DFT results

| formula | space group | functional | E_f [eV per atom] |
|---|---|---|---|
| KMnNi3As3 | Cmcm | r2SCAN+rVV10 | -0.31 |